DFT results

r2SCAN predicts that an O atom (bonded to 2 In and 2 Zn; to 3 In and 1 Zn without the defect; 2.76 Å from the defect) at an O vacancy holding two H (charge 0; as two H on metals; the missing O was bonded to 3 In; nearest metals In at 1.8 Å, In at 2.2 Å, In at 2.3 Å, In at 3.1 Å and In at 3.3 Å) in amorphous indium-zinc oxide (5:1 In:Zn) (remark: such values missed their lab check; a learned potential made the glass; includes a lasting rearrangement of the glass) has a C_Q (e²qQ/h) of ¹⁷O of 3.10 MHz and a η$_Q$ of 0.27.

r2SCAN predicts that an O atom (bonded to 3 In; to 4 In without the defect; 1.52 Å from the defect) at an O vacancy (charge +2; the missing O was bonded to 4 In; nearest metals In at 2.4 Å, In at 2.4 Å, In at 2.4 Å, In at 2.5 Å and In at 3.1 Å) in In$_2$O$_3$ in the amorphous phase (remark: such values missed their lab check; a learned potential made the glass) has a C_Q (e²qQ/h) of ¹⁷O of 3.52 MHz and a η$_Q$ of 0.15.